crystal; space group; theory; largest lasting moment of a d shell in the paramagnet [μB]; largest instantaneous moment of a d shell [μB]; mass enhancement of the quasiparticles
MgCo5Ga4; P4/mmm; PBEsol+DMFT; 0.172; 1.374; 1.455